Simulation summary

* B-substituted wurtzite Al₀.₆₇Sc₀.₃₃N (8.33% cation-site substitution), (0001) film, biaxial strain ε = +1%, one quasi-random cation arrangement in an Al₂₈Sc₁₆B₄N₄₈ cell: r2SCAN (remark: the same calculation in r2SCAN+rVV10 missed its lab check) square of the thickness-mode electromechanical coupling factor k_t 17.4 %
* Ca and Si co-doped wurtzite Al₀.₇₅Sc₀.₂₅N (2.08% and 2.08% of cation sites, respectively), fully relaxed, single Al₃₄Sc₁₂SiCaN₄₈ SQS: PBEsol (remark: the same calculation in r2SCAN+rVV10 missed its lab check) square of the thickness-mode electromechanical coupling factor k_t 16.5 %
* Li and P co-doped wurtzite AlN (4.17% and 4.17% of cation sites, respectively), fully relaxed, single Al₄₄Li₂P₂N₄₈ SQS: LDA (remark: the same calculation in r2SCAN+rVV10 missed its lab check) square of the thickness-mode electromechanical coupling factor k_t 8.3 %
* Gd-substituted wurtzite GaN (33.3% cation-site substitution), (0001) film, biaxial strain ε = +2%, one quasi-random cation arrangement in a Ga₃₂Gd₁₆N₄₈ cell: r2SCAN+rVV10 (remark: not checked against measurements) square of the thickness-mode electromechanical coupling factor k_t 10.6 %
* Mg-substituted wurtzite ZnO (8.33% cation-site substitution), fully relaxed, single Zn₄₄Mg₄O₄₈ SQS: r2SCAN (remark: not checked against measurements) square of the thickness-mode electromechanical coupling factor k_t 8.6 %
* wurtzite AlN with Mg on 6.25% of the cation sites and Mo on 2.08% of the cation sites, stress-free, one quasi-random Al44Mg3MoN48 cell: HSE06 (remark: the same calculation in r2SCAN+rVV10 missed its lab check) square of the thickness-mode electromechanical coupling factor k_t 8.3 %
* Sc-substituted wurtzite AlN (25% cation-site substitution), (0001) film, biaxial strain ε = -2%, one quasi-random cation arrangement in an Al₃₆Sc₁₂N₄₈ cell: r2SCAN+rVV10 (remark: this method missed its lab check) square of the thickness-mode electromechanical coupling factor k_t 8.6 %
* Ga-substituted wurtzite Al₀.₇₅Sc₀.₂₅N (16.7% cation-site substitution), (0001) film, biaxial strain ε = -3%, one quasi-random cation arrangement in an Al₂₈Sc₁₂Ga₈N₄₈ cell: r2SCAN (remark: the same calculation in r2SCAN+rVV10 missed its lab check) square of the thickness-mode electromechanical coupling factor k_t 3.9 %
* Na and In co-doped wurtzite ZnO (4.17% and 4.17% of cation sites, respectively), fully relaxed, single Zn₄₄Na₂In₂O₄₈ SQS: r2SCAN+rVV10 (remark: not checked against measurements) square of the thickness-mode electromechanical coupling factor k_t 10.5 %
* Y-substituted wurtzite GaN (8.33% cation-site substitution), fully relaxed, single Ga₄₄Y₄N₄₈ SQS: PBEsol (remark: not checked against measurements) square of the thickness-mode electromechanical coupling factor k_t 3.5 %
* wurtzite-structure GaN with an overall cation-site Sc fraction of 41.7% and the dopants placed only in every other basal plane, variable-cell relaxation to zero stress, Ga₂₈Sc₂₀N₄₈ supercell: HSE06 (remark: not checked against measurements) square of the thickness-mode electromechanical coupling factor k_t 7.0 %
* Zn and Ge co-doped wurtzite AlN (16.7% and 16.7% of cation sites, respectively), fully relaxed, single Al₃₂Zn₈Ge₈N₄₈ SQS: PBEsol (remark: the same calculation in r2SCAN+rVV10 missed its lab check) square of the thickness-mode electromechanical coupling factor k_t 3.9 %
* wurtzite AlN with Mg on 16.7% of the cation sites and Sn on 16.7% of the cation sites, stress-free, one quasi-random Al32Mg8Sn8N48 cell: PBEsol (remark: the same calculation in r2SCAN+rVV10 missed its lab check) square of the thickness-mode electromechanical coupling factor k_t 8.1 %
* wurtzite GaN with Sc on 16.7% of the cation sites, (0001) film at -2% biaxial strain, one quasi-random Ga40Sc8N48 cell: r2SCAN (remark: not checked against measurements) square of the thickness-mode electromechanical coupling factor k_t 1.4 %
* wurtzite polymorph of Al₀.₈₃Sc₀.₁₇N with 4.17 vacancies per 100 cation sites charge-balanced by 4.17 vacancies per 100 N sites, fully relaxed, single Al₃₈Sc₈N₄₆ SQS: HSE06 (remark: the same calculation in r2SCAN+rVV10 missed its lab check) square of the thickness-mode electromechanical coupling factor k_t 17.1 %
* Ga-substituted wurtzite AlN (33.3% cation-site substitution), fully relaxed, single Al₃₂Ga₁₆N₄₈ SQS: PBEsol (remark: the same calculation in r2SCAN+rVV10 missed its lab check) square of the thickness-mode electromechanical coupling factor k_t 4.3 %
* Mg and Zr co-doped wurtzite AlN (16.7% and 16.7% of cation sites, respectively), (0001) film, biaxial strain ε = -2%, one quasi-random cation arrangement in an Al₃₂Mg₈Zr₈N₄₈ cell: PBEsol (remark: the same calculation in r2SCAN+rVV10 missed its lab check) square of the thickness-mode electromechanical coupling factor k_t 10.9 %
* wurtzite-type Al₀.₇₅Sc₀.₂₅N containing O at 6.25% of anion sites and charge-balancing cation vacancies at 2.08% of cation sites, (0001) film, biaxial strain ε = -2%, one quasi-random cation arrangement in an Al₃₅Sc₁₂N₄₅O₃ cell: r2SCAN (remark: the same calculation in r2SCAN+rVV10 missed its lab check) square of the thickness-mode electromechanical coupling factor k_t 7.3 %
* cation-deficient wurtzite ZnO with 4.17% of cation sites vacant to compensate Y on 8.33% of cation sites, fully relaxed, single Zn₄₂Y₄O₄₈ SQS: r2SCAN (remark: not checked against measurements; functionals disagree widely) square of the thickness-mode electromechanical coupling factor k_t 4.2 %
* Ga-substituted wurtzite Al₀.₆₇Sc₀.₃₃N (8.33% cation-site substitution), (0001) film, biaxial strain ε = -3%, one quasi-random cation arrangement in an Al₂₈Sc₁₆Ga₄N₄₈ cell: r2SCAN+rVV10 (remark: this method missed its lab check) square of the thickness-mode electromechanical coupling factor k_t 6.4 %
* wurtzite AlN with Be on 18.8% of the cation sites and compensating vacancies on 6.25% of the N sites, stress-free, one quasi-random Al39Be9N45 cell: r2SCAN+rVV10 (remark: this method missed its lab check) square of the thickness-mode electromechanical coupling factor k_t 6.8 %
* Mg-substituted wurtzite BeO (41.7% cation-site substitution), fully relaxed, single Be₂₈Mg₂₀O₄₈ SQS: PBEsol (remark: not checked against measurements) square of the thickness-mode electromechanical coupling factor k_t 17.5 %
* Gd-substituted wurtzite GaN (8.33% cation-site substitution), (0001) film, biaxial strain ε = 0%, one quasi-random cation arrangement in a Ga₄₄Gd₄N₄₈ cell: r2SCAN (remark: not checked against measurements) square of the thickness-mode electromechanical coupling factor k_t 2.7 %
* Mg and Ti co-doped wurtzite Al₀.₆₇Sc₀.₃₃N (2.08% and 2.08% of cation sites, respectively), fully relaxed, single Al₃₀Sc₁₆TiMgN₄₈ SQS: PBEsol (remark: the same calculation in r2SCAN+rVV10 missed its lab check) square of the thickness-mode electromechanical coupling factor k_t 26.6 %
* Mg and Hf co-doped wurtzite AlN (16.7% and 16.7% of cation sites, respectively), (0001) film, biaxial strain ε = -3%, one quasi-random cation arrangement in an Al₃₂Mg₈Hf₈N₄₈ cell: r2SCAN (remark: the same calculation in r2SCAN+rVV10 missed its lab check) square of the thickness-mode electromechanical coupling factor k_t 6.5 %
* wurtzite-structure AlN with an overall cation-site Sc fraction of 16.7% and the dopants placed only in every other basal plane, variable-cell relaxation to zero stress, Al₄₀Sc₈N₄₈ supercell: PBEsol (remark: the same calculation in r2SCAN+rVV10 missed its lab check) square of the thickness-mode electromechanical coupling factor k_t 11.8 %
* wurtzite GaN with Mg on 25% of the cation sites and Ge on 25% of the cation sites, stress-free, one quasi-random Ga24Mg12Ge12N48 cell: LDA (remark: not checked against measurements) square of the thickness-mode electromechanical coupling factor k_t 3.0 %
* La-substituted wurtzite Al₀.₇₅Sc₀.₂₅N (8.33% cation-site substitution), (0001) film, biaxial strain ε = -3%, one quasi-random cation arrangement in an Al₃₂Sc₁₂La₄N₄₈ cell: r2SCAN (remark: the same calculation in r2SCAN+rVV10 missed its lab check) square of the thickness-mode electromechanical coupling factor k_t 7.4 %
* Er-substituted wurtzite GaN (33.3% cation-site substitution), fully relaxed, single Ga₃₂Er₁₆N₄₈ SQS: PBEsol (remark: not checked against measurements) square of the thickness-mode electromechanical coupling factor k_t 10.7 %
* Ca and Ti co-doped wurtzite AlN (8.33% and 8.33% of cation sites, respectively), (0001) film, biaxial strain ε = 0%, one quasi-random cation arrangement in an Al₄₀Ca₄Ti₄N₄₈ cell: PBEsol (remark: the same calculation in r2SCAN+rVV10 missed its lab check) square of the thickness-mode electromechanical coupling factor k_t 9.8 %
* Mg and Hf co-doped wurtzite Al₀.₆₇Sc₀.₃₃N (4.17% and 4.17% of cation sites, respectively), fully relaxed, single Al₂₈Sc₁₆Hf₂Mg₂N₄₈ SQS: HSE06 (remark: the same calculation in r2SCAN+rVV10 missed its lab check) square of the thickness-mode electromechanical coupling factor k_t 25.0 %
* wurtzite ZnO with Li on 25% of the cation sites and Sc on 25% of the cation sites, stress-free, one quasi-random Zn24Li12Sc12O48 cell: HSE06 (remark: not checked against measurements) square of the thickness-mode electromechanical coupling factor k_t 33.2 %